Calculated properties

Q: What does HSEsol give for a sheet of MoWS4 (remark: doubtful: it includes the strain energy of another functional's geometry)?
A: The energy of mixing from WS2 and MoS2 as such sheets is -2.027 meV/atom.